Simulation summary

HSE06 predicts that wurtzite AlN (+4.5% shear strain between [1-100] and [11-20]) has a calculated band gap of 5.6 eV. As measured, unstrained AlN (2H, P63mc) has a band gap of 6.2 eV (300 K).
PBEsol gives ordered In0.5Al0.5P0.25Sb0.75 (space group R3m) a calculated band gap of 0.0 eV.
r²SCAN+SOC predicts that C5Zr6 (space group C2/m) has a calculated band gap of 0.0 eV.
HISS predicts that CaS2Sn (space group P4/mmm) (on the lattice of CaSnSe2) has a calculated band gap of 0.6 eV.
OFR2 gives cubic Laves phase Cr2Zr a calculated band gap of 0.0 eV.
DD-RSH-CAM predicts that AsHSr (space group P2_1/m) (-1.6% biaxial strain in the (010) plane) has a calculated band gap of 1.4 eV.
GW (G0W0 from r²SCAN) gives CdCu2GeS3Se (space group P1) a calculated band gap of 0.9 eV.
LDA predicts that Al3BP4 (space group Amm2) has a calculated band gap of 0.9 eV.